Computed values

Y₄BiAs₂ [No. 63] by r2SCAN+rVV10 -> Y–As nearest-neighbor distance 2.79 Å, Y–Bi nearest-neighbor distance 3.11 Å
slaked lime (Ca(OH)₂) [No. 15] by r2SCAN meta-GGA -> O–H nearest-neighbor distance 0.96 Å, Ca–O nearest-neighbor distance 2.35 Å
C15 PrNi₂ by r2SCAN meta-GGA -> NN Ni–Ni separation 2.58 Å, Pr–Ni nearest-neighbor distance 3.03 Å
Ti₂RhPd [No. 123] by r2SCAN meta-GGA -> Ti–Pd nearest-neighbor distance 2.73 Å, Ti–Rh nearest-neighbor distance 2.73 Å
ZrAgInGa [No. 47] by r2SCAN meta-GGA -> Ag–In nearest-neighbor distance 2.93 Å, Zr–Ga nearest-neighbor distance 2.93 Å
GaCrRuO₆ [No. 102] by r2SCAN+U -> Cr–O nearest-neighbor distance 1.90 Å, Ru–O nearest-neighbor distance 1.92 Å, Ga–O nearest-neighbor distance 1.95 Å
Ba₂AgZn₃Al₄ [No. 115] by r2SCAN meta-GGA -> Ag–Al nearest-neighbor distance 2.64 Å, Zn–Al nearest-neighbor distance 2.64 Å, Ba–Zn nearest-neighbor distance 3.48 Å
ZrCuGe2 [P4/nmm] by r2SCAN meta-GGA -> Cu–Ge nearest-neighbor distance 2.46 Å, NN Ge–Ge separation 2.68 Å, Zr–Ge nearest-neighbor distance 2.81 Å
Y₅CuSe₄ [No. 12] by r2SCAN meta-GGA -> Y–Cu nearest-neighbor distance 2.75 Å, Y–Se nearest-neighbor distance 2.86 Å
Ca₃Zn₄ [No. 71] by r2SCAN meta-GGA -> NN Zn–Zn separation 2.50 Å, Ca–Zn nearest-neighbor distance 3.07 Å
NaHgNpBr6 [P312] by r2SCAN+U -> Hg–Br nearest-neighbor distance 2.85 Å, Np–Br nearest-neighbor distance 2.91 Å, Na–Br nearest-neighbor distance 2.93 Å
ZrNbAu₂Ge₄ [No. 99] by r2SCAN meta-GGA -> NN Au–Au separation 2.71 Å, NN Ge–Ge separation 2.71 Å, Au–Ge nearest-neighbor distance 2.75 Å, Nb–Ge nearest-neighbor distance 2.79 Å, Zr–Ge nearest-neighbor distance 2.80 Å